When non-crystalline zirconium strontium oxynitride (Zr₀.₆₁Sr₀.₃₉O₀.₆₇₅N₀.₆₂₃) is calculated with r2SCAN (remark: a learned potential made the glass), the low-frequency dielectric constant is 19.829. We ran r²SCAN+rVV10 on non-crystalline B₀.₆₉Ca₀.₃₁O₁.₃₄ (remark: a learned potential made the glass) and found that its Cahill-Pohl minimum thermal conductivity at room temperature is 1.1 W/m-K, its Cahill-Pohl lower limit to the thermal conductivity at high T is 1.3 W/m-K, its longitudinal wave velocity is 5.79 km/s and its transverse sound speed c_T is 3.01 km/s. When non-crystalline Se₀.₆₄Ge₀.₂₆Sn₀.₁ is calculated with r²SCAN+rVV10 (remark: a learned potential made the glass), the ρ is 4.50 g/cc. When non-crystalline Si-N (14 at.% N, balance Si, ρ = 2.564 g/cm³) is calculated with r²SCAN+rVV10 (remark: a learned potential made the glass), the Cahill-Pohl minimum thermal conductivity at room temperature is 1.2 W/m-K, the Cahill-Pohl lower limit to the thermal conductivity at high T is 1.5 W/m-K, the longitudinal wave velocity is 8.22 km/s and the transverse sound speed c_T is 4.63 km/s. When non-crystalline silicon yttrium aluminum oxynitride (Si₀.₄Y₀.₃₂Al₀.₂₈O₁.₃₈₉N₀.₂₀₈) is calculated with r²SCAN+rVV10 (remark: a learned potential made the glass), the specific heat capacity in the harmonic approximation at 500 K is 0.745 kJ/(kg K) and the specific heat capacity in the harmonic approximation at 600 K is 0.783 kJ/(kg K). We ran r²SCAN+rVV10 on amorphous Si45Al32P23 oxide (remark: a learned potential made the glass) and found that its site-averaged Al Born charge is 2.73 e, its site-averaged O Born charge is -1.59 e, its site-averaged P Born charge is 3.54 e and its site-averaged Si Born charge is 3.19 e. When non-crystalline Si₀.₈₂Al₀.₁₈O₁.₉₁ is calculated with r²SCAN+rVV10 (remark: a learned potential made the glass; this method failed its lab check; its conductivities tend to be low), the κ_AF at room temperature is 0.942 W/m-K and the coefficient of thermal diffusivity at room temperature is 0.556 mm²/s. We ran r²SCAN+rVV10 on non-crystalline Nb₀.₆₇Ti₀.₂Pb₀.₁₃O₂.₂₁ (remark: a learned potential made the glass) and found that its electronic dielectric constant is 4.67 and its ε_s is 26.2.